When adsorbed SiCl3OCH(CH3)2 on the Si termination of C49-TiSi2(021) (indexed with a < c < b) is calculated with rev-vdW-DF2 (remark: this method missed its lab check on binding energies), the harmonic free energy of adsorption at 10 Pa (200 °C) is 0.76 eV, the harmonic free energy of adsorption at 10 Pa (300 °C) is 1.02 eV and the harmonic free energy of adsorption at 10 Pa (400 °C) is 1.28 eV.